Y4Rh7As6 (Im-3m, #229) | r2SCAN | formation energy per atom: -1.1 eV/atom
LiCu3 (I4/mmm) | r2SCAN | formation energy per atom: 0.0 eV/atom
PuCoSi2 (P21/m, #11) | r2SCAN | formation energy per atom: -0.7 eV/atom
NaInTe2 (Ibam, #72) | HSE06 | formation energy per atom: -0.7 eV/atom
MgHg2Te3 (Cc, #9) | r2SCAN+rVV10 | formation energy per atom: -0.4 eV/atom
Sm3TmO6 (Ia-3, #206) | r2SCAN+rVV10 | formation energy per atom: -3.8 eV/atom
Cu5SiO4 (P21/c, #14) | HSE06 | formation energy per atom: -1.0 eV/atom
Zr3TiAs4 (Pm-3m) | r2SCAN | formation energy per atom: -1.2 eV/atom
eta-Mn3N2 | r2SCAN+U | formation energy per atom: -0.4 eV/atom [measured: formation enthalpy -191.63 kJ/mol (298 K)]
Cu6ZnO8 (Fm-3m) | r2SCAN | formation energy per atom: -0.8 eV/atom
Sc3SbTe2 (R-3m, #166) | PBEsol | formation energy per atom: -1.2 eV/atom
La2Mn2Ge2N (C2/m, #12) | r2SCAN | formation energy per atom: -0.9 eV/atom